DFT results

At the LDA level, zinc silicon nitride (space group P3m1) shows a Debye characteristic temperature from elastic data of 691.1 K. According to PET-OMAD-S (machine-learned potential), Hf3TiH8 (space group I4/mmm) has a Debye characteristic temperature from elastic data of 231.0 K.